orthorhombic W3S8O (No. 65), at 4 GPa; r2SCAN+SOC; density of states within about 0.4 eV of the Fermi level 0.474 states/eV per atom
tetragonal Cd2MgS2Te (No. 119); LDA (remark: doubtful); hole mass (harmonic mean over directions) 0.294 m_e
monoclinic CoIr3Ni (No. 8); r2SCAN+rVV10; net magnetic moment 0.56 μB/atom
tetragonal Ti4NbCo (No. 123); mBEEF; density of states within about 0.2 eV of the Fermi level 1.087 states/eV per atom; spin polarisation near the Fermi level 1.85 %; largest spin moment on one atom 1.212 μB
HfMoSn2S8 (C2/m), at 2 GPa; PET-OMat-S (machine-learned potential); volume 22.5 Å³/atom
orthorhombic MoW2Co (No. 40); HSE12s (remark: doubtful); energy of mixing from Mo3Co and W3Co in the Pm-3n structure -12.34 meV/atom
monoclinic In2AlBi3 (No. 8); LDA; formation energy 0.07 eV/atom
HfW5Ga2 (P-4m2); PBEsol; volume 15.7 Å³/atom
tetragonal NbCoGa2 (No. 123); HSE06; net magnetic moment 0.27 μB/atom
tetragonal HfMo5 (No. 123); PET-MAD-S 1.6 (machine-learned potential); bulk modulus 174 GPa
cubic Ba2IrZnO6 (No. 225), -1% biaxial strain in the (001) plane; vdW-DF-cx (remark: not the ground state); density of states within about 0.2 eV of the Fermi level 0.438 states/eV per atom; spin polarisation near the Fermi level 27.71 %; largest spin moment on one atom 1.201 μB
orthorhombic lutetium sesquisulfide (Lu2S3) (No. 70); PBEsol; volume 23.2 Å³/atom
monoclinic Sr4SnGeO8 (No. 12); rigid-ion Morse (force field); lowest optical phonon at the zone centre (negative if imaginary) 97.33 cm⁻¹
Ga2Al3As3Sb2 (Imm2); DSH; calculated smallest direct gap 1.509 eV
orthorhombic CuGeNO (No. 26); MACE-MPA-0 (machine-learned potential); formation energy -0.61 eV/atom
Eu2CuZn (R3m); rVV10; net magnetic moment 3.67 μB/atom
triclinic KVOBr3Cl (No. 1), +0.75% biaxial strain in the (001) plane; r²SCAN; lattice constant b 6.785 Å; lattice constant c 7.262 Å; density 3.318 g/cm³; mean distance to the nearest neighbour 2.279 Å; shortest distance from Br to its first shell of neighbours 2.428 Å; longest distance from Br to its first shell of neighbours 2.458 Å
Ru2PdAl3 (Cmmm); r²SCAN; volume 13.4 Å³/atom
cubic HfScZnGa (No. 216); MS-B86bl; formation energy -0.40 eV/atom
tetragonal HfNbZnIn (No. 99); r²SCAN; volume 18.5 Å³/atom
cubic ScAu2Ga (No. 225); BEEF-vdW; lowest optical phonon at the zone centre (negative if imaginary) 73.29 cm⁻¹
triclinic AuPbAsO4 (No. 2); PBEsol; bulk modulus 36 GPa
B2AsSb (R3m), +2.4% biaxial strain in the (0001) plane; r²SCAN; calculated smallest direct gap 1.099 eV
monoclinic K2ThIBr5 (No. 8); rVV10 (remark: doubtful); hole mass (harmonic mean over directions) 1.713 m_e